Simulation summary

According to optB88-vdW, HfSc3Ta4Ga4 (I4mm) (remark: doubtful: it includes the strain energy of another functional's geometry) has an energy of mixing from ScTaGa and HfTaGa in the P4/nmm structure of 9.271 meV/atom.